Simulation summary

formula  space group  system  method  distance from W to its farthest first-shell neighbor [Å]  out-of-plane strain normal to (001) [%]
WMoS2Se2  Pm  biaxial ε∥ = +1.5%, (001) plane  r2SCAN+D3(BJ)  2.535  -0.815